gaseous TiCl(NH2)3, name: triamidochlorotitanium / binary-encounter-Bethe (BEB) theory on Hartree-Fock orbitals with an ωB97M-V threshold (remark: not checked against measurements; Hartree-Fock's electronic state may differ from DFT's) / σ_max (total electron-impact ionization) 14.1 Å² / electron impact energy at maximum σ_ion 77 eV
gas-phase dissociative electron attachment e⁻ + SiMeF3 → SiMeF2⁻ + F / r²SCAN-D4//ωB97X-D3(BJ) (remark: not checked against measurements) / minimum energy thermochemically required for the reaction at 0 K 5.51 eV